First-principles data

| compound | symmetry | system | lab value | functional | remark | vt (polycrystal) [km/s] | elastic-constant Debye temperature TD [K] |
|---|---|---|---|---|---|---|---|
| Rb4ZrTiP4 | I222 | - | - | DFT (PBEsol) | - | 1.679 | 176.3 |
| Ta3AgAu | Cm | - | - | EAM (force field) | doubtful: it relaxed to a cell whose proportions differ from the given one's by over 8% | 1.709 | 217.7 |
| rock salt indium(III) nitride | Fm-3m | on the lattice of HfN | unstrained InN (P63mc): Debye temperature 660 K (298 K) | DFT (PBEsol) | - | 3.859 | 570.8 |
| monoclinic GdScCu4 | P2_1/m | - | - | SevenNet-l3i5 (machine-learned potential) | - | 1.502 | 197.4 |
| orthorhombic PtPd3 | Cmmm | - | - | hybrid DFT (HSE06) | - | 1.686 | 231.1 |
| rhombohedral CdIn2SiO6 | R3 | R3 order with 62% unlike pairs | - | SevenNet-0 (machine-learned potential) | - | 3.155 | 463.6 |
| CaLa2CoO6 | R-3 | - | - | DFT (PBEsol) | - | 2.727 | 393.4 |
| tetragonal Cr7Pb | I4/mmm | on the lattice of Cr7Ga | - | DFT (PBEsol) | doubtful | 3.284 | 483.4 |
| Sr2Ir | I4/mcm | - | - | DFT (PBEsol) | - | 1.762 | 191.2 |
| triclinic CdHgZn2S4 | P1 | - | - | PET-OMat-S (machine-learned potential) | - | 2.150 | 251.4 |
| RbCoGaF6 | P-31c | - | - | MACE-MPA-0 (machine-learned potential) | - | 2.012 | 258.8 |
| orthorhombic MgZr6Al | Cmmm | Cmmm order | - | PET-OMAD-S (machine-learned potential) | - | 2.501 | 302.1 |
| orthorhombic PbHg3S2Se2 | Fmm2 | - | - | DFT (PBEsol) | - | 0.863 | 95.01 |
| hexagonal FeMg6Ge2 | P-62m | - | - | DFT (PBEsol) | - | 2.997 | 376.3 |
| orthorhombic CaLaGaPb | Amm2 | - | - | DFT (PBEsol) | - | 2.047 | 220.2 |
| orthorhombic Al5PAs3Sb | Imm2 | - | - | DFT (r2SCAN) | - | 3.450 | 397.8 |